{"formula": "MnAsO4·H2O", "sg": "C2/c", "xc": "r²SCAN+U", "1D u_rms(Mn) at 0 K [Å]": 0.040, "1D u_rms(H) at 0 K [Å]": 0.131, "1D u_rms(As) at 0 K [Å]": 0.035, "1D u_rms(O) at 0 K [Å]": 0.061}
{"formula": "Ba8NiIn2", "sg": "C2/m", "xc": "r2SCAN meta-GGA", "N(EF) [per eV per atom]": 0.80, "band value of the electronic specific heat coefficient [mJ/(mol K²)]": 20.7}
{"formula": "Ca4YO(BO3)3", "sg": "Cm", "case": "at 300 K", "xc": "r2SCAN meta-GGA", "cutoff frequency for 50% of the phonon heat transport [cm^-1]": 82}
{"formula": "CaBi2HfO6", "sg": "R3", "case": "point defect Ca_{Bi}, site 3a at 0 0 0.22, in the growth that favours it most", "xc": "r²SCAN with HSE06 band edges", "formation energy (EF = Eg/2) [eV]": -0.53}
{"formula": "Cu3SbSe4", "sg": "I-42m", "case": "neutral Sb vacancy, Sb-rich", "xc": "r2SCAN meta-GGA", "remark": "ends as Cu on Sb's site beside a vacancy of Cu", "defect formation enthalpy ΔHf [eV]": 1.2}
{"formula": "Sr4AlNbO8", "sg": "P21/c", "case": "point defect W_{Nb}", "xc": "r²SCAN with HSE06 band edges", "zero-phonon line (ZPL) for hole capture at q = 0 [eV]": 3.77, "lattice relaxation energy for hole capture by the 0 charge state [eV]": 0.77, "mean energy of the phonons coupled to hole capture by a centre of charge 0 [meV]": 73, "lower bound on the HR factor for hole capture at charge 0": 10.6, "classical activation energy for non-radiative capture of a hole by the defect with charge 0 [eV]": 2.94, "peak photon energy emitted if hole capture by the 0 charge state is radiative [eV]": 3.01}
{"formula": "Fe6BC", "sg": "Pmc21", "xc": "r²SCAN + spin-orbit coupling", "magnetocrystalline anisotropy constant [MJ/m³]": 0.36, "E_MAE [meV per magnetic atom]": 0.029, "magnetocrystalline anisotropy field μ₀H_A [T]": 0.43, "magnetic hardness parameter √(K/(μ₀M_s²))": 0.32, "theoretical limit of the magnetic energy product (BH)_max [kJ/m³]": 578}
{"formula": "C12H12AuClF6N3P", "sg": "P-1", "xc": "r²SCAN+rVV10", "EFG Vzz (Au) [×10²¹ V/m²]": 20.1, "EFG asymmetry (Au)": 0.22, "Au quadrupolar coupling constant CQ (absolute value) [MHz]": 266, "highest Au NQR frequency [MHz]": 134}